DFT results

Mg on Al's site next to Mg on Al's site in wurtzite AlN (P63mc) (charge 0, spin 1, about Cs symmetry, nucleus: N with 2 Al at 1.87 Å and 2 Mg at 2.02 to 2.19 Å, with the most spin) was studied in DD-PBE0 on HSE06 geometries, where its ¹⁴N isotropic hyperfine coupling constant equals 7.18 MHz, its ¹⁴N anisotropic hyperfine constant b (A∥ = a + 2b) equals 16.4 MHz, its ¹⁴N quadrupole coupling constant e²qQ/h equals 5.91 MHz and its integrated spin magnetization in the atom's Voronoi volume equals 0.712 electrons.